| crystal | space group | system | functional | remark | shear strain (engineering) at peak stress [%] |
|---|---|---|---|---|---|
| Ge | Fd$\bar{3}$m, No. 227 | fully relaxed (001)[100] shear deformation | RPBE | not checked against measurements | 22.2 |
| Al | Fm-3m | in shear on (111) along [11-2], other stresses relaxed | DFT (PBEsol) | not checked against measurements; in r2SCAN an instability sets in before the peak | 19.5 |
| Au | Fm-3m | in shear on (110) along [001], other stresses relaxed | DFT (PBEsol) | not checked against measurements; in r2SCAN an instability sets in before the peak | 17.5 |
| SiO2 | P3121 | α-quartz structure, in shear on (10-11) along [-12-10], other stresses relaxed | DFT (PBEsol) | not checked against measurements; the functionals may not fail in the same way; the indices depend on the axes' setting, which may be turned 180° about c from the usual one | 35 |
| AlN | P6$_{3}$mc, No. 186 | wurtzite, (10$\bar{1}$1)[$\bar{1}$2$\bar{1}$0] shear, all other stress components relaxed | DFT (r2SCAN) | not checked against measurements | 24.5 |
| TaN | Fm-3m | in shear on (111) along [11-2], other stresses relaxed | RPBE | not checked against measurements; in r2SCAN the structure is unstable, or nearly so, even before it's strained; earlier instabilities weren't tested | 9.6 |
| Al$_{2}$O$_{3}$ | R$\bar{3}$c, No. 167 | corundum lattice, sheared along [$\bar{1}$100] on the (0001) plane, remaining stresses kept at zero | DFT (PBEsol) | not checked against measurements; in r2SCAN an instability sets in before the peak | 22.5 |
| CoSi$_{2}$ | Fm$\bar{3}$m, No. 225 | CaF2-type, under pure shear stress on (001) along [100] | RPBE | not checked against measurements; in r2SCAN an instability sets in before the peak | 27.3 |
| Ni | Fm-3m | in shear on (001) along [100], other stresses relaxed | DFT (r2SCAN) | not checked against measurements | 12.2 |
| Ag | Fm$\bar{3}$m, No. 225 | fully relaxed (110)[1$\bar{1}$0] shear deformation | RPBE | not checked against measurements; so low a stress is rough, and there may be a later peak | 14 |
| Si | Fd$\bar{3}$m, No. 227 | fully relaxed (111)[11$\bar{2}$] shear deformation | DFT (r2SCAN) | not checked against measurements | 35 |
| GaAs | F$\bar{4}$3m, No. 216 | fully relaxed (110)[001] shear deformation | DFT (r2SCAN) | not checked against measurements | 31.5 |
| NiSi | Pnma | MnP-type structure, axes b < a < c, in shear on (101) along [010], other stresses relaxed | DFT (PBEsol) | not checked against measurements; not well converged with the k-mesh, so an early peak may not be real; the crystal gives way abruptly | 11.4 |
| LiTaO3 | R3c | LiNbO3-type structure, in shear on (01-12) along [0-111], other stresses relaxed | RPBE | not checked against measurements | 12.9 |
| WC | P$\bar{6}$m2, No. 187 | WC-type phase, under pure shear stress on (10$\bar{1}$0) along [$\bar{1}$2$\bar{1}$0] | RPBE | not checked against measurements | 28 |